When Td-NbIrTe4 is calculated with r2SCAN+rVV10, the equilibrium crystal shape (ECS) elongation is 1.33, the flatness of the equilibrium crystal shape is 2.78, the proportion of the equilibrium particle surface occupied by the dominant facet type is 53 %, the area-weighted mean surface energy from the Wulff construction is 0.40 J/m2, the ΔE_f (5 nm particle) is -0.361 eV/atom and the Wulff shape sphericity Ψ is 0.74.
When Sc3TiN4 in Cmmm is calculated with r2SCAN+rVV10, the equilibrium crystal shape (ECS) elongation is 1.04, the flatness of the equilibrium crystal shape is 1, the area-weighted mean surface energy from the Wulff construction is 1.619 J/m2, the ΔE_f (5 nm particle) is -2.045 eV/atom and the Wulff shape sphericity Ψ is 0.81.
When the cadmium zinc selenide CdZn4Se5 in I-4m2 is calculated with r2SCAN+rVV10, the equilibrium crystal shape (ECS) elongation is 1, the flatness of the equilibrium crystal shape is 1.003, the proportion of the equilibrium particle surface occupied by the dominant facet type is 66 %, the area-weighted mean surface energy from the Wulff construction is 0.53 J/m2, the ΔE_f (5 nm particle) is -0.697 eV/atom and the Wulff shape sphericity Ψ is 0.91.
We ran r2SCAN meta-GGA on the Zr-Ni-Al compound Zr2NiAl3 in R-3m and found that its equilibrium crystal shape (ECS) elongation is 1.09, its flatness of the equilibrium crystal shape is 1, its area-weighted mean surface energy from the Wulff construction is 1.94 J/m2, its ΔE_f (5 nm particle) is -0.387 eV/atom and its Wulff shape sphericity Ψ is 0.97.
We ran r2SCAN meta-GGA on the Hf-Pt-Al compound HfPtAl in P-62c and found that its equilibrium crystal shape (ECS) elongation is 1, its flatness of the equilibrium crystal shape is 1.12, its proportion of the equilibrium particle surface occupied by the dominant facet type is 44 %, its area-weighted mean surface energy from the Wulff construction is 1.976 J/m2, its ΔE_f (5 nm particle) is -0.851 eV/atom and its Wulff shape sphericity Ψ is 0.96.
When Hg3Se2S in Cc is calculated with r2SCAN+rVV10, the equilibrium crystal shape (ECS) elongation is 1.01, the flatness of the equilibrium crystal shape is 1.049, the proportion of the equilibrium particle surface occupied by the dominant facet type is 30 %, the area-weighted mean surface energy from the Wulff construction is 0.33 J/m2, the ΔE_f (5 nm particle) is -0.143 eV/atom and the Wulff shape sphericity Ψ is 0.92.
When the barium strontium tantalum oxide Ba3SrTa2O9 in P-3m1 is calculated with r2SCAN meta-GGA, the equilibrium crystal shape (ECS) elongation is 1, the flatness of the equilibrium crystal shape is 1.31, the area-weighted mean surface energy from the Wulff construction is 0.88 J/m2, the ΔE_f (5 nm particle) is -3.163 eV/atom, the Wulff shape sphericity Ψ is 0.92 and the area fraction of {0001} facets in the Wulff shape is 0.0 %.
When the calcium nickel phosphide Ca5Ni9P7 in P-6 is calculated with r2SCAN+rVV10, the equilibrium crystal shape (ECS) elongation is 1.46, the flatness of the equilibrium crystal shape is 1, the proportion of the equilibrium particle surface occupied by the dominant facet type is 53 %, the area-weighted mean surface energy from the Wulff construction is 1.108 J/m2, the ΔE_f (5 nm particle) is -0.712 eV/atom and the Wulff shape sphericity Ψ is 0.92.
When Mg15Sn in P-6m2 is calculated with r2SCAN meta-GGA, the equilibrium crystal shape (ECS) elongation is 1, the flatness of the equilibrium crystal shape is 1.14, the area-weighted mean surface energy from the Wulff construction is 0.63 J/m2, the ΔE_f (5 nm particle) is 0.096 eV/atom, the Wulff shape sphericity Ψ is 0.93 and the area fraction of {0001} facets in the Wulff shape is 24.5 %.
When AlMo4Se8 in F-43m is calculated with r2SCAN meta-GGA, the equilibrium crystal shape (ECS) elongation is 1, the flatness of the equilibrium crystal shape is 1, the proportion of the equilibrium particle surface occupied by the dominant facet type is 100 %, the area-weighted mean surface energy from the Wulff construction is 0.37 J/m2, the ΔE_f (5 nm particle) is -0.678 eV/atom and the Wulff shape sphericity Ψ is 0.806.
We ran r2SCAN+rVV10 on InRuO4 in P21/c and found that its equilibrium crystal shape (ECS) elongation is 1.328, its flatness of the equilibrium crystal shape is 1.03, its area-weighted mean surface energy from the Wulff construction is 1.38 J/m2 and its ΔE_f (5 nm particle) is -1.280 eV/atom.
We ran r2SCAN+rVV10 on the Sc-Ti compound ScTi in Pbcm and found that its equilibrium crystal shape (ECS) elongation is 1.01, its flatness of the equilibrium crystal shape is 1.38, its proportion of the equilibrium particle surface occupied by the dominant facet type is 34 %, its area-weighted mean surface energy from the Wulff construction is 1.504 J/m2, its ΔE_f (5 nm particle) is 0.314 eV/atom and its Wulff shape sphericity Ψ is 0.91.
When the titanium tin nitride Ti2SnN in P63/mmc is calculated with r2SCAN meta-GGA, the equilibrium crystal shape (ECS) elongation is 1.28, the flatness of the equilibrium crystal shape is 1, the proportion of the equilibrium particle surface occupied by the dominant facet type is 42 %, the area-weighted mean surface energy from the Wulff construction is 1.358 J/m2, the ΔE_f (5 nm particle) is -1.004 eV/atom and the Wulff shape sphericity Ψ is 0.94.
When the Zr-Fe-Co-Ga compound ZrFe3Co3Ga6 in P-1 is calculated with r2SCAN meta-GGA, the equilibrium crystal shape (ECS) elongation is 1.01, the flatness of the equilibrium crystal shape is 1.03, the area-weighted mean surface energy from the Wulff construction is 1.75 J/m2, the ΔE_f (5 nm particle) is -0.096 eV/atom and the Wulff shape sphericity Ψ is 0.95.
When titanite-type CaAlTaO5 is calculated with r2SCAN meta-GGA, the equilibrium crystal shape (ECS) elongation is 1.11, the flatness of the equilibrium crystal shape is 1.14, the proportion of the equilibrium particle surface occupied by the dominant facet type is 39 %, the area-weighted mean surface energy from the Wulff construction is 1.218 J/m2, the ΔE_f (5 nm particle) is -3.192 eV/atom and the Wulff shape sphericity Ψ is 0.91.
When the Cd-Sn-Bi compound CdSnBi2 in I-42d is calculated with r2SCAN+rVV10 (remark: with most of the surface rearranged), the equilibrium crystal shape (ECS) elongation is 1.03, the flatness of the equilibrium crystal shape is 1, the proportion of the equilibrium particle surface occupied by the dominant facet type is 50 %, the area-weighted mean surface energy from the Wulff construction is 0.45 J/m2, the ΔE_f (5 nm particle) is 0.212 eV/atom and the Wulff shape sphericity Ψ is 0.97.